Calculated properties

[PBE0-D3(BJ) on a saddle from the learned potential OrbMol-v2] Al(CH3)2 + HCl abstraction channel of the gas-phase Cl + AlH(CH3)2 reaction (remark: not checked against measurements; DFT didn't confirm this saddle): ΔEel(TS) vs. isolated reactants for the S = 1/2 path = -109.6 kJ mol⁻¹
[B2GP-PLYP-D3(BJ)//ωB97X-D3(BJ)] CH2Cl⁺ + CH3 + 2e⁻ channel in electron ionization of gas-phase C2H5Cl, parent molecule: chloroethane (remark: this method's mean absolute error is over its lab check's limit): thermochemical threshold at 0 K = 12.40 eV
[RPBE] Al dopant in an asymmetrical Σ9 [1-10] (111)/(-1-15) tilt grain boundary of FCC Cu, areal solute density 1/1.00 nm⁻² (remark: the same calculation in r2SCAN missed its lab check): ΔE_seg for the most stable segregation site, bulk Cu substitutional reference (negative = attractive) = -0.09 eV
[r2SCAN+rVV10] a single Pt adatom at a B step (with a triangular microfacet) of Pt(111) (remark: this method missed its lab check on barriers; the slab's magnetism may be an artefact): upper-terrace diffusion barrier (hopping) = 0.317 eV, step-edge diffusion barrier (hopping along the step's foot) = 0.753 eV, step-descent barrier by hopping, from the upper step edge = 0.761 eV, Schwoebel barrier for hopping over the step edge (descent saddle less terrace saddle) = 0.222 eV, downhill exchange barrier at the step, from the upper edge = 0.713 eV, ΔEES for the exchange mechanism, ETS(descent) − ETS(terrace) = 0.175 eV
[PBE0-D3(BJ)//ωB97X-D3(BJ)] the gas-phase ion-pair formation e⁻ + AlF3(thf) → AlF3⁻ + THF⁺ + e⁻, thf: tetrahydrofuran (remark: not checked against measurements): thermochemical threshold at 0 K = 9.62 eV
[HSE] interstitial H near the interface of nitrided SiO2 on 4H-SiC(11-20), 5.3 Å into the 4H-SiC from interface 2, bonded to 1 C + 1 Si at charge +1, bonded to 4 Si at charge -1 (remark: one site in one model; its depth differs with its charge): net spin polarization N↑ − N↓ in charge state -1 = 0.00 μ_B, nearest-neighbor distance of the H atom, to Si, charge state -1 = 1.779 Å, IAO charge of the H atom, charge state -1 = -0.31 e
[CCSD(T)//ωB97X-D3(BJ)] gas-phase dissociation Si(vinyl) → Si + C2H3 (remark: not checked against measurements): bond dissociation energy at 0 K = 3.41 eV
[LAK on r2SCAN geometries] F-43m GaAs host with silicon incorporated at 1.56% of the arsenic lattice positions (3.4×10²⁰ cm⁻³), periodic dopants in charge state q = 0, undoped lattice parameters from r2SCAN, w/o SOC (remark: not checked against measurements): valence band maximum minus Fermi energy for the pristine crystal with an equal number of holes in the rigid-band picture = 0.141 eV, rigid-band DOS at EF of the host at the same p-type carrier concentration = 3.7e+21 per eV per cm³